{"formula": "hexagonal BN", "case": "vacancy–hydrogen defect pair (v_{N}–H_{i}), at the measured lattice, charge 0, atom: B with 2 N at 1.44 to 1.51 Å, 1.3 Å from the defect", "xc": "PBEsol ΔSCF on r²SCAN geometries", "remark": "such values missed their lab check, which had only other elements", "B 1s core-level shift relative to the perfect crystal [eV]": 0.00}